First-principles data

- (11-20) ZrLa2CaO6 surface (R-3, rhombohedral), slab thickness = 6.0 Å: HSE06 hybrid DFT ionization potential (IP) 6.06 eV